Calculated properties

AgAl (P-6m2, hexagonal), (0001) plane strained biaxially by +2.4%
functional: DFT (PBE)
density of states within about 0.2 eV of the Fermi level: 0.271 states/eV per atom
mean Fermi velocity: 9.719 10⁵ m/s
energy relative to the unstrained cell: 8.506 meV/atom
mean in-plane stress, positive in tension: 3.102 GPa

Sn2Si (Imma, orthorhombic), under uniaxial strain of +1% in the [010] direction, other dimensions fixed
functional: vdW-DF
density of states within about 0.2 eV of the Fermi level: 0.116 states/eV per atom
energy relative to the unstrained cell: 0.724 meV/atom
uniaxial stress, positive in tension: 0.663 GPa

ZrWMo2N4 (P2/m), +3% uniaxial strain along [010], other dimensions held
functional: DFT (PBEsol)
density of states within about 0.2 eV of the Fermi level: 0.460 states/eV per atom
energy relative to the unstrained cell: 14.62 meV/atom
uniaxial stress, positive in tension: 14.65 GPa

Cr3Ge (Pm-3n)
functional: DFT (PBEsol)
density of states within about 0.2 eV of the Fermi level: 0.746 states/eV per atom

C54 TiGe2 (Fddd, orthorhombic), [010] axis strained uniaxially by +0.75%
functional: DFT (PBEsol)
density of states within about 0.2 eV of the Fermi level: 0.360 states/eV per atom
energy relative to the unstrained cell: 0.632 meV/atom
uniaxial stress, positive in tension: 1.894 GPa

Na2PbSnO4 (P-6m2, hexagonal), at 10 GPa
functional: DFT (PBE)
density of states within about 0.2 eV of the Fermi level: 0.127 states/eV per atom

ordered Ta0.25Nb0.75C (P-6m2, hexagonal), (0001) plane strained biaxially by +0.8%
functional: DFT (r2SCAN)
remark: doubtful
density of states within about 0.2 eV of the Fermi level: 0.422 states/eV per atom

TiNi2In (Fm-3m), +0.75% biaxial strain in the (001) plane
functional: DFT (r2SCAN)
density of states within about 0.2 eV of the Fermi level: 0.828 states/eV per atom
mean Fermi velocity: 2.992 10⁵ m/s
energy relative to the unstrained cell: 0.674 meV/atom
mean in-plane stress, positive in tension: 1.182 GPa